DFT results

According to OFR2, B1 lead(II) sulfide has a compression modulus of 62 GPa. Experimentally, it has a bulk modulus of 62 GPa (cubic, polycrystal, 293 K).